Calculated properties

## CaTi₂O₅ (Pmmn), at 5 GPa
PBE results
remark: doubtful
mean electron effective mass: 1.14 m_e

## WMoS2Se2 (P3m1), -3.6% biaxial strain in the (0001) plane, other dimensions held
optB88-vdW results
remark: doubtful: the gap is so narrow that the bands may be inverted
mean electron effective mass: 0.61 m_e

## InGa₂BN₄ (P3m1), at 4 GPa
r2SCAN results
mean electron effective mass: 0.21 m_e

## Ga₃AlAs₄ (P3m1), at 3 GPa
PBE results
mean electron effective mass: 0.05 m_e

## KCuTiN₂ (P4̄m2)
TPSS results
remark: doubtful
mean electron effective mass: 0.89 m_e

## SnSiGeO₆ (P1), +2.4% biaxial strain in (010), no Poisson relaxation
PBEsol results
mean electron effective mass: 0.49 m_e

## NaLiNb₂O₆ (R3), under biaxial strain of +1.5% in the (0001) plane
PW91 results
remark: doubtful: the k-points may have missed a band edge, or a crossing of bands
mean electron effective mass: 1.18 m_e

## CuCo₄AlSe₈ (F4̄3m)
PBEsol results
remark: doubtful: the gap is so narrow that the bands may be inverted
mean electron effective mass: 0.39 m_e

## W4Se7S (Cm), -3% biaxial strain in the (001) plane, other dimensions held
GFN1-xTB (tight binding) results
remark: doubtful
mean electron effective mass: 0.48 m_e

## KBBF (KBe₂BO₃F₂), -2.25% biaxial strain in (0001), no Poisson relaxation
LDA results
mean electron effective mass: 0.58 m_e

## BaCaSn₂O₆ (P4/mmm)
PBEsol results
mean electron effective mass: 0.19 m_e

## Zr₂HfTiO₈ (Immm), under biaxial strain of -0.8% in the (001) plane
PBEsol results
mean electron effective mass: 1.14 m_e

## Li₂PbGeS₄ (I4̄)
PBEsol results
mean electron effective mass: 0.91 m_e

## BaSrHfSnO6 (Pmmm)
r2SCAN results
mean electron effective mass: 0.36 m_e

## KMgAs (P4/nmm)
PBEsol results
mean electron effective mass: 0.14 m_e

## Sn₃SiO₈ (C2/m)
PBE results
mean electron effective mass: 0.21 m_e

## Ga₂ScBN₄ (P3m1)
optB88-vdW results
mean electron effective mass: 0.59 m_e

## GeSi₄C₅ (I4̄), uniaxial strain ∥ [110]: -3%
PBE results
mean electron effective mass: 0.31 m_e

## LiNa₃O₂ (R3̄m)
LDA results
mean electron effective mass: 0.33 m_e

## alpha-SnSe (Pnma), +2.4% biaxial strain in the (100) plane
LDA results
mean electron effective mass: 0.20 m_e

## 2H-WSSe, under biaxial strain of +2% in the (0001) plane
LDA results
mean electron effective mass: 0.53 m_e

## thortveitite-type indium pyrosilicate
PBE results
mean electron effective mass: 0.35 m_e

## stannous telluride (SnTe), two-dimensional structure
optB86b-vdW results
remark: doubtful
mean electron effective mass: 0.09 m_e

## tritin tetranitride (Sn₃N₄) (I4̄3d)
PBE+D3 results
remark: doubtful: the gap is so narrow that the bands may be inverted
mean electron effective mass: 0.13 m_e